Nb-doped WS₂ (10^20.7 cm⁻³) grown at 1100 °C with an anion share of 0.7; r²SCAN (remark: in holes, at the solubility limit); log10 of the doping limit per cm³ 20.81
CuAu-ordered CuAlSe2 in P-4m2; HSE06+D3; net magnetic moment 0.0 μB/atom
lithium copper oxide Li₃CuO₂ in R32; r2SCAN meta-GGA; volume 10 Å³/atom
Tm-Ni-In compound TmNiIn in P6̄2m; r2SCAN meta-GGA; density 9.85 g/cm³; energy above competing phases 8 meV/atom; states at Fermi level 0.85 per eV per atom